With a collision-limit estimate on ωB97M(2)//PBE0-D3(BJ), we obtain for the gas-phase reaction Rh(iPr-amd)(C2H4)2 → Rh(iPr-amd)(C2H4) + C2H4 (iPr-amd: N,N'-diisopropylacetamidinato) (remark: not checked against measurements) an upper limit of log10 k∞ (k∞ in s⁻¹) at 200 °C of 1.5, an upper limit of log10 k∞ (k∞ in s⁻¹) at 300 °C of 4.6 and an upper limit of log10 k∞ (k∞ in s⁻¹) at 400 °C of 6.7. Calculations on dissociative ionization of gaseous SbCl$_{2}$I into SbCl$_{2}$ + I⁺ + 2 e⁻ by electron impact with r2SCAN-D4//ωB97X-D3(BJ) (remark: not checked against measurements) yield an E$_{th}$ (thermochemical, 0 K) of 12.55 eV. Calculations on the ligand transfer O* + NbF5 → O-NbF4* + F*, which hands F to a top Cu atom (originally bonded to 1 O) on clean Cu$_{2}$O(111) surface (cell area 1.24 nm²) with rev-vdW-DF2//r2SCAN+rVV10 (remark: not checked against measurements; other bonds change too) yield a ΔE$_{rxn}$ (separated reactants → product, most favourable site found) of -1.46 eV. With HSE06 on r2SCAN geometries, we obtain for an O atom (bonded to 1 In, 1 Ga and 1 Zn; 2.98 Å from the defect) at an O vacancy holding one H (charge -1; as H on metal; the missing O was bonded to 1 In, 2 Ga and 1 Zn; nearest metals Zn at 1.8 Å, Ga at 2.2 Å, Ga at 2.4 Å, In at 2.5 Å and Ga at 2.9 Å) in amorphous InGaZnO4 (remark: such values missed their lab check; a learned potential made the glass; it may ionize in a larger cell; metals trap two of the electrons, and in HSE06 such forms are almost never as stable as charge +1; includes a lasting rearrangement of the glass) a C_Q(¹⁷O) of 5.36 MHz. With ωB97M-V//ωB97X-D3(BJ), we obtain for the gas-phase reaction CH3C(O)OH + Si(OH)3(Si(OH)3) → SiH(OH)3 + Si(OH)3(OC(O)(CH3)) (second reactant: a molecular model of an oxygen vacancy, which is an Si-Si bond; surface modeled: silica) (remark: not checked against measurements) a 298 K reaction enthalpy of -138.2 kJ/mol, a Gibbs free energy of the products relative to the reactants at 100 °C and 1 bar of -141.0 kJ/mol, a Gibbs free energy of the products relative to the reactants at 200 °C and 1 bar of -142.0 kJ/mol, a Gibbs free energy of the products relative to the reactants at 300 °C and 1 bar of -143.0 kJ/mol and a Gibbs free energy of the products relative to the reactants at 400 °C and 1 bar of -144.1 kJ/mol. Calculations on a Zn atom (neighbours O at 1.92, 2.01, 2.03 and 2.25 Å; H at 1.60 Å; nearest metal Zn at 2.81 Å; 1.6 Å from the defect) at interstitial H (charge 0; as H on metal; nearest metals Zn at 1.6 Å, Ga at 2.5 Å, Zn at 2.8 Å, Ga at 3.0 Å and In at 3.2 Å) in non-crystalline In–Ga–Zn oxide with [In]:[Ga]:[Zn] = 1:3:2 with LAK on r2SCAN geometries (remark: a learned potential made the glass; the structure isn't a minimum in HSE06; the isotropic part lacks core polarization; this form is never the stable one in HSE06) yield an isotropic part of the ⁶⁷Zn hyperfine interaction of 15.7 MHz, a smallest-magnitude principal component of the zinc-67 hyperfine interaction of -11.3 MHz, an intermediate-magnitude principal value of the ⁶⁷Zn hyperfine tensor of 11.7 MHz and a largest-magnitude principal component of the zinc-67 hyperfine interaction of 46.6 MHz. Calculations on the etch step (*Si)2(*SiH)SnF + HF(g) → (*Si)2SnF2 + *SiH2 (HF breaking the Sn-Si dimer bond; Sn in place of the reacting Si atom) on Si(100)-(2×1), with one H on each dimer atom (1.18 nm² cell) with r2SCAN+rVV10 (remark: this method missed its lab check on barriers) yield a forward barrier from the adsorbed state of 1.35 eV, an energy of the transition state with respect to the infinitely separated reactants of 0.71 eV and a backward activation energy E$_{a}$,b of 1.29 eV. With r2SCAN+rVV10, we obtain for P21/c Hf$_{0.5}$Zr$_{0.5}$O$_{2}$ with 12.5% of the cations replaced by Gd, charge-balanced by O vacancies at 3.12% site concentration (epitaxially strained to the (111) plane of the polar phase at +2% biaxial strain, in its own lowest-energy orientation, single Hf$_{14}$Zr$_{14}$Gd$_{4}$O$_{62}$ SQS) (remark: not checked against measurements; 4f levels left out) a calculated band-gap energy (counting any defect levels) of 4.08 eV.